Formula	Space group	Case	Functional	Remark	Result	experiment
RuNiAl2	P4/mmm	(110) surface, 8.4 Å film	RPBE	-	workfunction 4.7 eV	-
MgHgSe2	P3m1	neutral Se vacancy (next to 3 Hg and 1 Mg), 36-atom cell	HSE06@PBE	-	theoretical widest band gap in the vicinity of the Fermi level 1.870 eV; theoretical energy gap between occupied and unoccupied states 1.870 eV	-
ordered Hf₀.₂₅Zr₀.₇₅O₂	I4̄2m, #121	point defect V_Zr⁰ (site 1 of 2), 24-atom supercell, referenced to the pure elements	MACE-MPA-0 (machine-learned potential)	-	energy of formation 15.2 eV	-
CoAl	P2₁3, #198	-	PBEsol	-	density of states within about 0.4 eV of the Fermi energy 0.895 states/eV per atom	-
GaAlO₃ (0001)	R3̄, #148	slab thickness = 8.9 Å	PBE	-	E_surf 0.9 J/m²	-
In4AlP3As2	Cm	neutral In-on-As antisite (site 2 of 2), 30-atom cell, from the pure elements	PET-OMat-S (machine-learned potential)	-	energy of formation 2.0 eV	-
HfSSe	P2₁/m, #11	sheet, number of layers: 1	PBE+D3(BJ)	-	hole effective mass (harmonic mean over directions) 0.208 m₀	-
Al₂O₃	R3m, #160	point defect Zn_Al (6-fold site), site fraction 1/14	WC	doubtful: it includes the strain energy of another functional's geometry	substitution energy 5.0 eV	-
CrNbC₂ (112̄0)	P6̄m2, #187	slab thickness = 7.3 Å	PET-MAD-S 1.6 (machine-learned potential)	-	E_surf 2.9 J/m²	-
BaAl₂Te₄ (1 0 0)	I422, #97	slab thickness = 16.9 Å	rev-vdW-DF2	-	ionisation energy 5.4 eV	-
Tl2Ga2Se2TeS	Fmm2	-	PBEsol	doubtful: the gap is so narrow that the bands may be inverted	hole effective mass (harmonic mean over directions) 0.378 m₀	-
K4ICl3	Pm-3m	-	PBE+SOC	-	ω_max(Γ) of the simulation cell 169.4 cm-1; mixing enthalpy with respect to Fm3̄m KI and Fm3̄m KCl 43.57 meV atom⁻¹	-
Ga₃AsSb₂	P3m1, #156	point defect Ga_As⁰, 24-atom supercell, referenced to the pure elements	PBE	-	energy of formation 1.3 eV	-
A15 Nb₃Ge	-	point defect Ga_Ge, 12.5% Ga substitution	r2SCAN	-	density of states within about 0.4 eV of the Fermi energy 1.049 states/eV per atom	-
Si (0 0 1)	-	10.9 Å slab, dangling bonds saturated with H	vdW-DF-cx	-	theoretical smallest direct gap 1.173 eV	bulk Si (diamond, Fd-3m): smallest direct gap = 3.4 eV (approximate)
2H-GaSb (101̄0)	-	slab thickness = 7.5 Å	LDA	-	conduction band minimum below the vacuum level 4.2 eV	GaSb (F-43m): electron affinity = 4.06 eV (approximate value)
MgHf2O5	Cmcm	(001) surface, 10.5 Å film	PBE	-	mean nearest-neighbor separation 1.967 Å; geometric slab thickness excluding atomic radii 9.422 Å; shortest interatomic contact 1.843 Å	-
β-quartz BeF₂	-	-	PBEsol	doubtful	hole effective mass (harmonic mean over directions) 4.813 m₀	-
body-centered tetragonal In (0 0 1)	-	slab thickness = 6.7 Å	vdW-DF-cx	doubtful: it includes the strain energy of another functional's geometry	E_surf 0.6 J/m²	In (I4/mmm): mean surface energy = 0.63 J/m² (generally measured just below melting point)
TaCo₂	Fd3̄m, #227	-	PBEsol	-	density of states within about 0.4 eV of the Fermi energy 1.390 states/eV per atom; spin polarisation near the Fermi level -10.43 %; maximum site-projected spin moment 0.302 Bohr magnetons	-
HfSi	-	(10-10) film, approximately 13 Å thick, with Pt on the outermost Si sites	RPBE	-	workfunction 4.0 eV	-
ordered Mg₀.₂₅Zn₀.₇₅O	Cm, #8	-	SevenNet-l3i5 (machine-learned potential)	-	average volume per atom 12 Å³ per atom	-
NaCl (1 1 0)	-	slab thickness = 15.8 Å	LAK	-	conduction band minimum below the vacuum level 1.5 eV	NaCl (Fm-3m): electron affinity = 0.5 eV
ordered KAgSe₀.₅Te₀.₅	P4mm, #99	point defect V_K⁰ (next to 4 Ag, 4 Se and 1 Te), 24-atom supercell, referenced to the pure elements	PBEsol	-	energy of formation 2.0 eV	-
β-Ga₂O₃ (1 0 0)	-	slab thickness = 5.9 Å	PBE	-	ionisation energy 7.0 eV	-
ZrSnS₄	Imma, #74	point defect Se_S (next to 1 Sn and 2 Zr), site fraction 1/16	r²SCANh	-	theoretical widest band gap in the vicinity of the Fermi level 1.164 eV; theoretical energy gap between occupied and unoccupied states 1.164 eV	-
Si2CGe	R3m	neutral C vacancy, 28-atom cell	LDA	-	mean radial displacement of the defect's first coordination shell (positive outward) -0.234 Å; maximum host-atom displacement 1.471 Å	-
zircon-type HfSiO₄	-	point defect V_Si⁰, supercell size: 36 atoms	HSE06+D3(BJ)-ATM	-	theoretical widest band gap in the vicinity of the Fermi level 3.783 eV; theoretical energy gap between occupied and unoccupied states 1.210 eV; total magnetic moment per cell 4 Bohr magnetons; maximum site-projected spin moment 0.822 Bohr magnetons	undoped HfSiO4 (amorphous): band gap = 6.0 eV
wurtzite MgSe (112̄0)	-	slab thickness = 8.4 Å	LDA	doubtful: it includes the strain energy of another functional's geometry	E_surf 0.5 J/m²	-
ordered Ge₀.₅Sn₀.₅O₂ (0 0 1)	P2₁/c, #14	slab thickness = 7.7 Å	HSE06@PBE	-	theoretical smallest direct gap 2.798 eV	-
In₃Ga₂AlP₆ (1 0 0)	C2, #5	slab thickness = 6.0 Å	PBEsol	-	ionisation energy 5.5 eV	-
barium monoferrite (BaFe₂S₄)	-	point defect V_Fe⁰, supercell size: 28 atoms	r2SCAN	-	total magnetic moment per cell 2 Bohr magnetons; maximum site-projected spin moment 3.169 Bohr magnetons	-